Simulation summary

rev-vdW-DF2 predicts that MgSnO3 in R3m has an E_form of -2.0 eV/atom.

vdW-DF-cx predicts that ZnGeO₃ (zinc metagermanate) in No. 155 (remark: doubtful: it includes the strain energy of another functional's geometry) has an E_form of -1.6 eV/atom.

PBEsol gives TaRuCoAl intermetallic in No. 99 an E_form of -0.5 eV/atom.

rev-vdW-DF2 predicts that ReS₂Te₂V in No. 187 has an E_form of -0.3 eV/atom.

LDA gives Cr2PSi in P-6m2 (remark: doubtful: it includes the strain energy of another functional's geometry) an E_form of -0.4 eV/atom.

PET-MAD-S 1.6 (machine-learned potential) gives Ag₂In intermetallic in No. 194 an E_form of 0.0 eV/atom.

LAK gives CoPtF₄ (cobalt platinum fluoride) in No. 65 (remark: doubtful: it includes the strain energy of another functional's geometry) an E_form of -1.6 eV/atom.

PBE predicts that Au₂SnS₃ (gold tin sulfide) in No. 44 has an E_form of 0.0 eV/atom.

RPBE gives SrAl₂Si₂ (strontium aluminum silicide) in No. 164 an E_form of -0.3 eV/atom.

PBEsol gives GeN₈Si₅ in No. 6 an E_form of -1.2 eV/atom.

PBE gives Cd₂Sb₂O₇ (cadmium pyroantimonate) in No. 12 an E_form of -1.2 eV/atom.

r2SCAN predicts that ZrNbN₂ (zirconium niobium nitride) in No. 123 (remark: doubtful: it includes the strain energy of another functional's geometry) has an E_form of -1.5 eV/atom.

MACE-MPA-0 (machine-learned potential) predicts that Na2La2O3Se in Imm2 has an E_form of -2.5 eV/atom.

PBE gives GeO₄Si in No. 65 an E_form of -2.0 eV/atom.

vdW-DF predicts that MoW₂N₃ (molybdenum tungsten nitride) in No. 190 (remark: doubtful: it includes the strain energy of another functional's geometry) has an E_form of -0.3 eV/atom.

PBE gives SnCdF4 in R-3m an E_form of -2.2 eV/atom.